DFT results

formula	space group	theory	volume-normalized absorption cross section of a small nanosphere in water (400–700 nm) [μm²/μm³]	volume-normalized absorption cross section of a small nanosphere in water (700–1350 nm) [μm²/μm³]
orthorhombic Pt2Ca2Si3	Cmcm, no. 63	DFT-r2SCAN	13	6.1
LaPtTe	C2/m	r2SCAN+rVV10	9.0	1.8